DFT results

According to one-shot HSE06 on r2SCAN+rVV10 orbitals and geometries, an unsupported (101) nanosheet comprising 5 cationic layers of t-HfO2 (P42/nmc) (hkl in the 3.6 × 3.6 × 5.2 Å cell setting, 3 H2O/45 Å² adsorbed on each face) (remark: not checked against measurements; it may have no barrier to the lower form; sensitive to the arrangement of H; only metastable; the k-mesh can miss a band edge) has an IP (average of both sides) of 7.19 eV, a depth of the conduction band minimum below the vacuum level, averaged over both faces of 0.86 eV and a calculated energy band gap (counting any surface states) of 6.3 eV.